DFT results

crystal  system  functional  remark  result
protonolysis reaction Ga(C$_2$H$_5$)$_3$(g) + HBr(g) → Ga(C$_2$H$_5$)$_2$Br(g) + C$_2$H$_6$(g)  -  transition-state theory with Eckart tunneling on ωB97M-V//ωB97X-D3(BJ)  this method missed its lab check on rates  log10 of the rate constant in cm³ molecule⁻¹ s⁻¹ (100 °C, high-pressure limit) -14.8; log10 of the rate constant in cm³ molecule⁻¹ s⁻¹ (200 °C, high-pressure limit) -14.5; log10 of the rate constant in cm³ molecule⁻¹ s⁻¹ (300 °C, high-pressure limit) -14.3; log10 of the rate constant in cm³ molecule⁻¹ s⁻¹ (400 °C, high-pressure limit) -14.1
gas-phase ligand exchange NbH3Cp2 + AlCl3 → NbH3CpCl + AlCpCl2  -  transition-state theory with Eckart tunneling on r2SCAN-D4//ωB97X-D3(BJ)  not checked against measurements; the pair may be trapped as a complex  log10 of the rate constant in cm³ molecule⁻¹ s⁻¹ (100 °C, high-pressure limit) -24.9; log10 of the rate constant in cm³ molecule⁻¹ s⁻¹ (200 °C, high-pressure limit) -22.6; log10 of the rate constant in cm³ molecule⁻¹ s⁻¹ (300 °C, high-pressure limit) -21.3; log10 of the rate constant in cm³ molecule⁻¹ s⁻¹ (400 °C, high-pressure limit) -20.3
the gas-phase addition MoO2(acac)2 + HCHO → Mo(HCOO)(acac)2(OH)  acac: acetylacetonate  transition-state theory with Eckart tunneling on ωB97M-V//ωB97X-D3(BJ)  not checked against measurements; needs a change of spin, so may be far slower; may be far slower at low pressure; a path in another spin may be far faster  log10 of the rate constant in cm³ molecule⁻¹ s⁻¹ (100 °C, triplet path, high-pressure limit) -45.5; log10 of the rate constant in cm³ molecule⁻¹ s⁻¹ (200 °C, triplet path, high-pressure limit) -38.8; log10 of the rate constant in cm³ molecule⁻¹ s⁻¹ (300 °C, triplet path, high-pressure limit) -34.4; log10 of the rate constant in cm³ molecule⁻¹ s⁻¹ (400 °C, triplet path, high-pressure limit) -31.3
the gas-phase ligand exchange WBr5 + SiH3N(CH3)2 → W(N(CH3)2)Br4 + SiH3Br  -  transition-state theory with Eckart tunneling on r2SCAN-D4//ωB97X-D3(BJ) (ωB97X-V for some structures)  not checked against measurements; overstated, as the saddle lies below the reactants; strong spin-orbit coupling is left out  log10 of the rate constant in cm³ molecule⁻¹ s⁻¹ (100 °C, high-pressure limit) -19.2; log10 of the rate constant in cm³ molecule⁻¹ s⁻¹ (200 °C, high-pressure limit) -18.7; log10 of the rate constant in cm³ molecule⁻¹ s⁻¹ (300 °C, high-pressure limit) -18.3; log10 of the rate constant in cm³ molecule⁻¹ s⁻¹ (400 °C, high-pressure limit) -18.1